{"compound": "CaCu5-type SrPt5", "method": "HSE12", "average DOS within approximately ±0.2 eV of the Fermi level [states/eV per atom]": 0.439}
{"compound": "CaAu2AgZn2", "space_group": "P-3m1", "method": "HSEsol", "average DOS within approximately ±0.2 eV of the Fermi level [states/eV per atom]": 0.303}
{"compound": "Ir2CoAl3 intermetallic", "space_group": "P4/mmm", "method": "r2SCAN+rVV10", "average DOS within approximately ±0.2 eV of the Fermi level [states/eV per atom]": 0.177, "spin polarisation near the Fermi level [%]": 36.09, "largest local spin magnetic moment μ_spin [μ_B]": 0.696}
{"compound": "Ti2Nb2CN3", "space_group": "P4mm", "method": "HSE06", "average DOS within approximately ±0.2 eV of the Fermi level [states/eV per atom]": 0.318}
{"compound": "B2 VRu", "space_group": "Pm-3m", "system": "-3% biaxial strain in the (111) plane", "method": "LDA", "average DOS within approximately ±0.2 eV of the Fermi level [states/eV per atom]": 1.481, "mean carrier speed at the Fermi energy [10⁵ m/s]": 3.293, "E(ε) − E(0) [meV atom⁻¹]": 34.46, "average of the two in-plane principal stresses (tension taken as positive) [GPa]": -14.70}
{"compound": "zirconium titanium nitride (Zr3TiN4)", "space_group": "Pmm2", "method": "AM05", "average DOS within approximately ±0.2 eV of the Fermi level [states/eV per atom]": 0.278}
{"compound": "yttrium bismuth oxide (Y2BiO2)", "space_group": "I4/mmm", "method": "AM05+U", "average DOS within approximately ±0.2 eV of the Fermi level [states/eV per atom]": 0.120}
{"compound": "Zr3S3Se2Te", "space_group": "P3m1", "system": "-2.4% biaxial strain in (0001), no Poisson relaxation", "method": "BEEF-vdW", "average DOS within approximately ±0.2 eV of the Fermi level [states/eV per atom]": 0.235, "E(ε) − E(0) [meV atom⁻¹]": 11.40, "average of the two in-plane principal stresses (tension taken as positive) [GPa]": -3.044}
{"compound": "Ni3Sn-type Ni3In", "system": "uniaxially strained by -2.4% along [1-100]", "method": "AM05+SOC", "average DOS within approximately ±0.2 eV of the Fermi level [states/eV per atom]": 1.168, "largest local spin magnetic moment μ_spin [μ_B]": 0.189, "maximum on-site orbital magnetic moment (absolute value) [μ_B]": 0.015}
{"compound": "indium nickel silicide (InNi2Si2)", "space_group": "I4/mmm", "method": "LDA", "average DOS within approximately ±0.2 eV of the Fermi level [states/eV per atom]": 0.452}
{"compound": "strontium cobalt germanide (SrCo2Ge2)", "space_group": "I4/mmm", "system": "fixed SrRu2Ge2 cell", "method": "HSE06", "average DOS within approximately ±0.2 eV of the Fermi level [states/eV per atom]": 0.411, "spin polarisation near the Fermi level [%]": -31.66, "largest local spin magnetic moment μ_spin [μ_B]": 2.208}
{"compound": "La2AlGa intermetallic", "space_group": "Amm2", "method": "r²SCAN", "average DOS within approximately ±0.2 eV of the Fermi level [states/eV per atom]": 0.796, "mean carrier speed at the Fermi energy [10⁵ m/s]": 2.194}